First-principles data

NiLaSi [I4₁md], Zn at the Ni position, -1.5% biaxial strain in the (001) plane (indexed on the ordered cell), 1 in 10 / DFT (LDA) (remark: doubtful: it includes the strain energy of another functional's geometry) / ΔE_sub: 0.19 eV
AlGa₂As₃ [P6₃mc], Cd at the Ga position (site 2 of 2), 1 in every 12 substituted / SevenNet-0 (machine-learned potential) / ΔE_sub: 0.61 eV
SnPb₄Se₅ [C2/m], Au at the Pb position (site 1 of 2), 1 in every 12 substituted / MACE-MPA-0 (machine-learned potential) / ΔE_sub: 1.50 eV
Heusler AlMn₂V, In at the Al position, 1 in every 8 substituted / DFT-PBE (remark: doubtful) / ΔE_sub: 1.93 eV
CrMo₃N₄ [P3̄m1], vanadium at the Cr position, 1 in every 4 substituted / MACE-MPA-0 (machine-learned potential) / ΔE_sub: -1.21 eV
Ge3Si3N8 [C2], In substituting for Si (site 1 of 2), 1 in 6 / DFT (LDA) (remark: doubtful: it includes the strain energy of another functional's geometry) / ΔE_sub: 4.40 eV
Al₂PAs [P3m1], Sn at the Al position (next to 3 As and 1 P), 1 in every 18 substituted / vdW-DF-C09 (remark: doubtful: it includes the strain energy of another functional's geometry) / ΔE_sub: 1.94 eV
PtTiSe₄ [P3̄m1], Sb at the Pt position, 1 in every 6 substituted / PBE+D3(BJ) / ΔE_sub: 0.87 eV
GeTe [Cm], In at the Ge position, -1.5% biaxial strain in the (112̄0) plane, 1/16 doping / PET-MAD-S 1.6 (machine-learned potential) / ΔE_sub: -0.60 eV
CaAu2Cd [Fm-3m], Zn substituting for Au, 1 in 16 / DFT-r2SCAN / ΔE_sub: 0.80 eV
Ti₂Se₃Te [P3m1], I at the Se position (site 3 of 3), 1 in every 12 substituted / PET-OMat-S (machine-learned potential) (remark: doubtful: it includes the strain energy of another functional's geometry) / ΔE_sub: 0.09 eV
rock-salt ZrN [Fm3̄m], C at the N position, 1 in every 16 substituted / DFT-PBEsol / ΔE_sub: 1.72 eV